Calculated properties

Q: What does r2SCAN give for Al₃Ag₇ in C2/m?
A: The occupation n_4d per Ag atom is 9.8, the E_F-referenced center of mass of the occupied Ag 4d partial DOS is -5.45 eV, the occupation n_3p per Al atom is 2.6 and the E_F-referenced center of mass of the occupied Al 3p partial DOS is -3.65 eV.

Task: estimate the r2SCAN result for Fe₂GdSi₂ in I4/mmm.
Answer: occupation n_5d per Gd atom 2.4, E_F-referenced center of mass of the occupied Gd 5d partial DOS -2.89 eV, occupation n_4f per Gd atom 7.0, E_F-referenced center of mass of the occupied Gd 4f partial DOS -4.81 eV, occupation n_3d per Fe atom 6.8 and E_F-referenced center of mass of the occupied Fe 3d partial DOS -2.65 eV

Q: What does r2SCAN give for Pt2AgZn6 in C2/m?
A: The occupation n_5d per Pt atom is 9.4, the E_F-referenced center of mass of the occupied Pt 5d partial DOS is -3.57 eV, the occupation n_4d per Ag atom is 9.8, the E_F-referenced center of mass of the occupied Ag 4d partial DOS is -5.52 eV, the occupation n_3d per Zn atom is 10 and the E_F-referenced center of mass of the occupied Zn 3d partial DOS is -7.78 eV.

Q: What does r2SCAN give for Ag₆SrO₄ in Pnna?
A: The occupation n_4d per Ag atom is 9.7, the silver 4d band centre (filled states only, valence band top at zero) is -3.36 eV, the occupation n_2p per O atom is 5.1 and the oxygen 2p band centre (filled states only, valence band top at zero) is -3.07 eV.

Task: estimate the r2SCAN result for RhLaP in I4₁md.
Answer: occupation n_5d per La atom 2.0, occupation n_4f per La atom 0.2, E_F-referenced center of mass of the occupied La 4f partial DOS -1.81 eV, occupation n_4d per Rh atom 8.4, E_F-referenced center of mass of the occupied Rh 4d partial DOS -2.50 eV and occupation n_3p per P atom 3.7

Q: What does r2SCAN give for Au2InAl3 in P-4m2?
A: The occupation n_5d per Au atom is 9.5, the E_F-referenced center of mass of the occupied Au 5d partial DOS is -6.08 eV, the occupation n_5s per In atom is 1.1, the E_F-referenced center of mass of the occupied In 5s partial DOS is -6.24 eV, the occupation n_5p per In atom is 2.2 and the E_F-referenced center of mass of the occupied In 5p partial DOS is -3.73 eV.

Q: What does r2SCAN+rVV10 give for GaY₄Te₃ in Cmmm?
A: The occupation n_5s per Te atom is 1.6, the E_F-referenced center of mass of the occupied Te 5s partial DOS is -12.50 eV, the occupation n_5p per Te atom is 4.5 and the E_F-referenced center of mass of the occupied Te 5p partial DOS is -4.15 eV.

Task: estimate the r2SCAN result for Ca2Cu3O5 in Cmmm.
Answer: occupation n_3d per Cu atom 9.2, copper 3d band centre (filled states only, valence band top at zero) -2.85 eV, occupation n_2p per O atom 5.2 and oxygen 2p band centre (filled states only, valence band top at zero) -3.42 eV

Q: What does r2SCAN give for Ca₂K₃SbO₆ in C2/m?
A: The occupation n_3p per K atom is 6.0, the potassium 3p band centre (filled states only, valence band top at zero) is -12.30 eV, the occupation n_5s per Sb atom is 0.8, the antimony 5s band centre (filled states only, valence band top at zero) is -6.73 eV, the occupation n_5p per Sb atom is 1.1 and the antimony 5p band centre (filled states only, valence band top at zero) is -3.40 eV.

Q: What does r2SCAN give for PtZr₂N in Cmcm?
A: The occupation n_4d per Zr atom is 2.7, the E_F-referenced center of mass of the occupied Zr 4d partial DOS is -2.89 eV, the occupation n_5d per Pt atom is 8.9, the E_F-referenced center of mass of the occupied Pt 5d partial DOS is -3.45 eV, the occupation n_2p per N atom is 4.1 and the E_F-referenced center of mass of the occupied N 2p partial DOS is -4.92 eV.

Q: What does r2SCAN give for AuAg₂Y₃ in P-3m1?
A: The occupation n_4d per Y atom is 2.1, the E_F-referenced center of mass of the occupied Y 4d partial DOS is -2.15 eV, the occupation n_4d per Ag atom is 9.7, the E_F-referenced center of mass of the occupied Ag 4d partial DOS is -5.27 eV, the occupation n_5d per Au atom is 9.6 and the E_F-referenced center of mass of the occupied Au 5d partial DOS is -5.03 eV.

Task: estimate the r2SCAN+rVV10 result for CaBaAsI in R3m.
Answer: occupation n_5p per Ba atom 6.0, barium 5p band centre (filled states only, valence band top at zero) -12.80 eV, occupation n_4s per As atom 1.8, arsenic 4s band centre (filled states only, valence band top at zero) -8.52 eV, occupation n_4p per As atom 5.0 and arsenic 4p band centre (filled states only, valence band top at zero) -0.49 eV

Q: What does r2SCAN give for FrSbO₅H₄ in P-1?
A: The occupation n_5s per Sb atom is 0.7, the antimony 5s band centre (filled states only, valence band top at zero) is -7.97 eV, the occupation n_5p per Sb atom is 1.1, the antimony 5p band centre (filled states only, valence band top at zero) is -4.37 eV, the occupation n_2p per O atom is 5.1 and the oxygen 2p band centre (filled states only, valence band top at zero) is -2.18 eV.

Task: estimate the r2SCAN+rVV10 result for CuSr₂Ba in Cmcm.
Answer: occupation n_5p per Ba atom 6.0, E_F-referenced center of mass of the occupied Ba 5p partial DOS -14.45 eV, occupation n_3d per Cu atom 9.9 and E_F-referenced center of mass of the occupied Cu 3d partial DOS -2.87 eV

Task: estimate the r2SCAN result for Y₃CmV₄O₁₆ in C222.
Answer: occupation n_4d per Y atom 1.1, yttrium 4d band centre (filled states only, valence band top at zero) -3.33 eV, Cm 6d orbital occupancy per atom 1.1, centroid of the occupied Cm 6d PDOS (VBM set to zero) -3.37 eV, Cm 5f orbital occupancy per atom 7.1 and centroid of the occupied Cm 5f PDOS (VBM set to zero) -0.41 eV

Task: estimate the r2SCAN result for SnInCa in P2₁/c.
Answer: occupation n_5s per In atom 1.2, E_F-referenced center of mass of the occupied In 5s partial DOS -6.30 eV, occupation n_5p per In atom 2.3, E_F-referenced center of mass of the occupied In 5p partial DOS -3.35 eV, occupation n_5s per Sn atom 1.5 and E_F-referenced center of mass of the occupied Sn 5s partial DOS -7.46 eV

Task: estimate the r2SCAN result for Sc8FeAg2 in C2/m.
Answer: occupation n_3d per Sc atom 1.9, E_F-referenced center of mass of the occupied Sc 3d partial DOS -1.15 eV, occupation n_3d per Fe atom 7.0, E_F-referenced center of mass of the occupied Fe 3d partial DOS -1.53 eV, occupation n_4d per Ag atom 9.7 and E_F-referenced center of mass of the occupied Ag 4d partial DOS -5.38 eV

Q: What does r2SCAN give for Sn₆Pd₄La₃ in Pnma?
A: The occupation n_5d per La atom is 2.1, the E_F-referenced center of mass of the occupied La 5d partial DOS is -2.25 eV, the occupation n_4f per La atom is 0.2, the E_F-referenced center of mass of the occupied La 4f partial DOS is -1.55 eV, the occupation n_4d per Pd atom is 9.3 and the E_F-referenced center of mass of the occupied Pd 4d partial DOS is -3.47 eV.

Task: estimate the r2SCAN result for KNa2O(OH) in I4mm.
Answer: occupation n_3p per K atom 6.0, potassium 3p band centre (filled states only, valence band top at zero) -13.52 eV, occupation n_2p per O atom 5.3, oxygen 2p band centre (filled states only, valence band top at zero) -1.37 eV, occupation n_1s per H atom 0.3 and hydrogen 1s band centre (filled states only, valence band top at zero) -5.52 eV

Task: estimate the r2SCAN result for Rh₆Th₂B in Fm-3m.
Answer: occupation n_2p per B atom 2.3 and E_F-referenced center of mass of the occupied B 2p partial DOS -4.53 eV

Task: estimate the r2SCAN+U result for LiCaCeCl6 in P-31c.
Answer: occupation n_5d per Ce atom 1.5, occupation n_4f per Ce atom 1.2, cerium 4f band centre (filled states only, valence band top at zero) -0.18 eV, occupation n_3p per Cl atom 5.6 and chlorine 3p band centre (filled states only, valence band top at zero) -3.00 eV

Q: What does r2SCAN give for ZrAg₂F₇ in C2/c?
A: The occupation n_4d per Ag atom is 9.6, the silver 4d band centre (filled states only, valence band top at zero) is -1.55 eV, the occupation n_4d per Zr atom is 1.5, the zirconium 4d band centre (filled states only, valence band top at zero) is -4.69 eV, the occupation n_2p per F atom is 5.6 and the fluorine 2p band centre (filled states only, valence band top at zero) is -3.57 eV.

Task: estimate the r2SCAN result for OsHf₂H₂ in I4/mmm.
Answer: occupation n_5d per Hf atom 3.0, E_F-referenced center of mass of the occupied Hf 5d partial DOS -3.40 eV, occupation n_5d per Os atom 6.9, E_F-referenced center of mass of the occupied Os 5d partial DOS -3.00 eV, occupation n_1s per H atom 1.2 and E_F-referenced center of mass of the occupied H 1s partial DOS -6.53 eV

Q: What does r2SCAN give for Al₂InSc in P4/mmm?
A: The occupation n_3d per Sc atom is 2.2, the E_F-referenced center of mass of the occupied Sc 3d partial DOS is -2.06 eV, the occupation n_5s per In atom is 1.0, the E_F-referenced center of mass of the occupied In 5s partial DOS is -6.44 eV, the occupation n_5p per In atom is 2.2 and the E_F-referenced center of mass of the occupied In 5p partial DOS is -3.81 eV.

Task: estimate the r2SCAN result for Sn₆Co₇Y₄ in Im-3m.
Answer: occupation n_5p per Sn atom 3.0 and E_F-referenced center of mass of the occupied Sn 5p partial DOS -2.91 eV

Q: What does r2SCAN+rVV10 give for CaRaI₄ in P2/c?
A: The occupation n_5p per I atom is 5.7 and the iodine 5p band centre (filled states only, valence band top at zero) is -1.27 eV.

Task: estimate the r2SCAN result for MnCu₂Ge in P4/mmm.
Answer: occupation n_4p per Ge atom 3.4 and E_F-referenced center of mass of the occupied Ge 4p partial DOS -4.10 eV

Task: estimate the r2SCAN+rVV10 result for PaPb₂Li₃Se₆ in C2/m.
Answer: occupation n_4p per Se atom 4.6 and selenium 4p band centre (filled states only, valence band top at zero) -2.13 eV

Task: estimate the r2SCAN+rVV10 result for ZnF₆ in P-1.
Answer: occupation n_3d per Zn atom 9.9, zinc 3d band centre (filled states only, valence band top at zero) -3.60 eV, occupation n_2p per F atom 5.2 and fluorine 2p band centre (filled states only, valence band top at zero) -3.76 eV

Task: estimate the r2SCAN result for FeTa₄As in P4/mcc.
Answer: occupation n_4p per As atom 3.6 and E_F-referenced center of mass of the occupied As 4p partial DOS -5.33 eV

Task: estimate the r2SCAN+rVV10 result for SnTlLiSe₂ in C2/m.
Answer: occupation n_6s per Tl atom 1.8, thallium 6s band centre (filled states only, valence band top at zero) -4.91 eV, occupation n_6p per Tl atom 1.1, occupation n_5s per Sn atom 1.7, tin 5s band centre (filled states only, valence band top at zero) -6.20 eV and occupation n_5p per Sn atom 1.9

Task: estimate the r2SCAN+rVV10 result for Y₂LaAs₃ in P-3m1.
Answer: occupation n_5d per La atom 2.0, occupation n_4f per La atom 0.2, E_F-referenced center of mass of the occupied La 4f partial DOS -1.44 eV, occupation n_4d per Y atom 1.9, occupation n_4s per As atom 1.5 and E_F-referenced center of mass of the occupied As 4s partial DOS -10.05 eV